- gaseous Ta(CH3O)3I2: ωB97X-D3(BJ) dipole moment 2.15 D
- amorphous In-Zn oxide (In:Zn = 1:2), O atom (bonded to 2 In and 2 Zn; 3.35 Å from the defect) at an O vacancy (charge +2; the missing O was bonded to 2 In and 2 Zn; nearest metals Zn at 1.9 Å, In at 1.9 Å, Zn at 2.0 Å, In at 2.5 Å and Zn at 3.0 Å): HSE06 on r²SCAN geometries (remark: such values missed their lab check; a learned potential made the glass) quadrupole coupling C_Q of ¹⁷O 3.37 MHz
- CHN(CH)CH2CHN adsorbate on the Co/Si-terminated CoSi2(110) facet: rev-vdW-DF2 (remark: this method missed its lab check) formation energy (against CH4(g), NH3(g) and H2(g)) 5.08 eV
- amorphous InGaZnO4 with 6.9 OH/nm², band of the bend of OH bonded to Si (one mode per cell) at the reacting site after the step O-SiH3* + H2O → O-SiH2(OH)* + H2 (earlier: SiH3(NiPr2) binds at O-H and loses NiPr2 as HNiPr2), 1.2 nm² cell: r²SCAN+rVV10 (remark: such values missed their lab check in r2SCAN+rVV10; one small patch, and a learned potential made the glass; the product may have lower forms) harmonic wavenumber 1213 cm-1, harmonic wavenumber with D in place of H 881 cm-1